Calculated properties

CdZn3Te3S (space group Amm2) was studied in PBEsol (remark: doubtful), where its mean high-frequency relative permittivity equals 8.526 and its n∞ (orientational average) equals 2.920.